Computed values

Q: What does mBJ give for Al5P2Sb3 [I-4m2]?
A: The calculated smallest direct gap is 1.347 eV.